## S2 Se4 Sn3 (Cm, no. 8)
rev-vdW-DF2 results
energy of mixing from SnS2 and SnSe2 in the R-3m structure: 7.372 meV/atom

## S1 Se11 Sn6 (Cm, no. 8)
rev-vdW-DF2 results
energy of mixing from SnS2 and SnSe2 in the R-3m structure: 2.479 meV/atom